Computed values

Crystal & System & Theory & Remark & Log10 of the uptake rate on Mo(110) over that on Si3N4 (250 °C) \\
\hline
bare Mo(110) versus amorphous Si3N4 with 4.3 NH2 and 4.3 NH per nm² & initial uptake of MoCl5 after the inhibitor tris(dimethylamino)(methyl)silane (100 Pa; a full layer wherever it stays), precursor at 10 Pa & transition-state theory on optB88-vdW//r2SCAN+rVV10 (no better than guessing on published processes) & r2SCAN+rVV10 missed its lab check on sticking probabilities; first steps on ideal surfaces, not a film's selectivity; one patch of a glass that a learned potential made; the slab has a lower form; this approach missed its lab check on selectivity; uptake on Mo(110) may be too high; uptake on Si3N4 may be too high & 0.0 \\